CH3OH* → CH2OH* + H* step on an Ru(0001) slab with 3.1 Me-amd per nm² already adsorbed, 1.59 nm² cell, Me-amd: N,N'-dimethylacetamidinate
functional: RPBE//rev-vdW-DF2
remark: it binds differently on the clean surface; the clean surface's cell may differ in width
transition-state energy relative to that on the clean surface, both referenced to the gas phase: 1.19 eV

gaseous ZrBr4, name: zirconium tetrabromide
functional: binary-encounter-Bethe (BEB) theory on G0W0 levels//ωB97X-D3(BJ)
remark: not checked against measurements
peak value of the total electron ionisation cross-section Q_ion: 20.9 Å²
electron energy at the peak of the ionisation cross section: 62 eV

PbTiO3 (perovskite), film with -2% biaxial strain in the (110) plane, Pm symmetry, pseudocubic frame with a ≤ b
functional: PBEsol on r²SCAN+rVV10 geometries
remark: this method missed its lab check
clamped-ion permittivity ε∞,a: 7.63
bb component of the electronic dielectric tensor: 7.17
ε∞ (E ∥ c): 7.61

Ni in place of one Al atom 2.9 Å below the Al-terminated NiAl(100) surface
functional: BEEF-vdW on rescaled rev-vdW-DF2 geometries
remark: the same calculation in rev-vdW-DF2 missed its lab check on pure metals
E_seg (vs. equivalent site 5.7 Å deep, negative when this site is preferred): -0.29 eV

amorphous phase of In-Ga-Zn-O with 1:2:1 cation stoichiometry, O atom (bonded to 1 In, 1 Ga and 1 Zn; 3.82 Å from the defect) at interstitial H (charge +1; as a hydroxyl; nearest metals Zn at 2.3 Å, In at 2.4 Å, Ga at 2.6 Å, In at 2.6 Å and Ga at 2.8 Å)
functional: r2SCAN
remark: such values missed their lab check; a learned potential made the glass
¹⁷O quadrupolar coupling constant C_Q: 3.82 MHz
EFG asymmetry parameter η: 0.59

Si-centred dangling bond with O₂Si back-bonds near the interface of SiO2 grown on Si(110), 1.4 Å into the amorphous SiO2 from interface 1, total charge 0, reaction: Si-Cl + H2O → Si-OH + HCl
functional: HSE06 + transition-state theory with a kT/h prefactor
remark: one path at one site in one model; a higher saddle may be missing; not checked against measurements
log10(kf/s⁻¹) with zero-point energy correction at 125 °C: -1.0
log10(kf/s⁻¹) with zero-point energy correction at 400 °C: 4.9
base-10 logarithm of the reverse rate constant (s⁻¹) including zero-point energy at 125 °C: -2.3
base-10 logarithm of the reverse rate constant (s⁻¹) including zero-point energy at 400 °C: 4.1

perovskite SrZrO3 with 1 substitutional Zn_Zr and 1 V_O in 8 formula units, stress-free P1 cell, most stable ordering found, pseudocubic frame with a ≤ b ≤ c, single-domain state at 0 K, strain held fixed
functional: LDA
remark: the same calculation in r2SCAN+rVV10 missed its lab check
avg. static dielectric constant κ: 28.1
a-axis static dielectric constant: 30.7
static dielectric constant along b: 26.9
c-axis static κ: 26.8

baddeleyite-type HfO₂, Tc-for-Hf substitution, charge +1, spin 1, about C1 symmetry, nucleus: O with 1 Tc at 1.93 Å and 2 Hf at 2.14 to 2.20 Å, 1.93 Å from the atom with the most spin
functional: HSE06
isotropic ¹⁷O hyperfine constant A_iso: -4.77 MHz
¹⁷O anisotropic hfi parameter (A∥ − a)/2: -5.37 MHz
¹⁷O quadrupolar coupling constant CQ: -4.34 MHz
EFG asymmetry parameter η: 0.50
atomic spin population (Voronoi partitioning): 0.082 electrons
atomic s spin population ρs (PAW sphere): 0.001 electrons

indium gallium oxide (amorphous, 1 In per 1 Ga), O atom (bonded to 3 In and 1 Ga; 3.95 Å from the defect) at an O vacancy (charge +2; the missing O was bonded to 3 In; nearest metals In at 2.7 Å, In at 2.7 Å, Ga at 2.8 Å, In at 2.9 Å and In at 3.2 Å)
functional: r2SCAN
remark: such values missed their lab check; a learned potential made the glass; the sign means little, as η is near 1
¹⁷O quadrupolar coupling constant C_Q: -1.75 MHz
EFG asymmetry parameter η: 0.98

dissociation of Rh(CH2CHCH2)(CO)2* into Rh(CO)2* and CH2CHCH2* on the Al/Rh-terminated RhAl(110) surface precovered with 15.8 Rh atoms per nm², 1.01 nm² surface supercell
functional: harmonic transition-state theory on r²SCAN+rVV10//rev-vdW-DF2
remark: the same calculation in rev-vdW-DF2 missed its lab check on clean surfaces' barriers; it may split as it lands; the saddle is mainly another motion than the bond's breaking; may be too fast, as any rise to the separated fragments isn't counted
log10 of the forward rate constant in s⁻¹ at 200 °C: -1.0
log10 of the forward rate constant in s⁻¹ at 300 °C: 1.3
log10 of the forward rate constant in s⁻¹ at 400 °C: 3.0

MgO [Fm-3m], B on Mg's site next to Ti on Mg's site, in its lowest form at each charge
functional: HSE06
remark: not checked against measurements
Ω_rel for q = +2 with EF at the valence-band maximum: 5.6 Å3
relaxation volume ΔV_rel of the +2 charge state, Fermi energy at the conduction band edge: 26.3 Å3

tantalum trialuminide [I4/mmm], N_i–V_Al, Al(4d) vacancy, DO22 structure
functional: r2SCAN
relaxation volume V_rel calculated with a supercell of 256 lattice sites: 3.7 Å3
shortest defect–Al distance: 1.92 Å
N defect to vacant-site-center distance: 2.24 Å
QTAIM charge of the N defect atom: -2.38 e

gallium zinc oxide (amorphous, 1 Ga per 2 Zn), Ga atom (bonded to 4 O; 3.59 Å from the defect) at an O vacancy with one H 2.6 Å away (charge -1; as H on metal; the missing O was bonded to 4 Zn; the metals nearest to the vacant site are Zn at 1.5 Å, Zn at 1.6 Å, Zn at 1.8 Å, Zn at 2.1 Å and Zn at 3.5 Å)
functional: r2SCAN
remark: such values missed their lab check; a learned potential made the glass; metals trap two of the electrons, and in HSE06 such forms are almost never as stable as charge +1
C_Q (e²qQ/h) of ⁷¹Ga: 10.3 MHz
EFG asymmetry parameter η: 0.44

AlH(CH3) adsorbed on Al/Sc-terminated Al3Sc(111) precovered with 8.6 Cl per nm², 1.16 nm² cell
functional: rev-vdW-DF2
remark: an adsorbed state may be short-lived
net adsorbate charge (Bader partitioning of the electron density): 0.80 e
work function change upon adsorption, ΔΦ: -0.23 eV
ω_max of the adsorbate (harmonic): 3042 cm⁻¹

reaction Ti(N(CH3)2)3(Cp)* → Ti(CH3NCH2)(N(CH3)2)2(Cp)* + H* on Si-terminated C54-TiSi2(111) precovered with 17.6 Ti per nm², 1.82 nm² surface supercell
functional: harmonic transition-state theory on rev-vdW-DF2
remark: this method missed its lab check on clean surfaces' barriers; the program warned about an electronic state; an adsorbed state may be short-lived; may be too fast, as any rise to the separated fragments isn't counted
log10 of the forward rate constant in s⁻¹ at 200 °C: 10.7
log10 of the forward rate constant in s⁻¹ at 300 °C: 11.0
log10 of the forward rate constant in s⁻¹ at 400 °C: 11.2

second transition state in the aqueous cleavage of the Si-Si bond of SiH3-SiH3 (a cluster model of silicon) by HF, 4 further explicit waters, etchant at 1 mol/L, associative path; at this point: Si-Si breaks and H transfer
functional: B3LYP-D4/C-PCM
remark: a structure keeps a stray imaginary mode
Si-Si bond distance (bond to the leaving group): 3.275 Å
abs(ν_imag): 304 cm⁻¹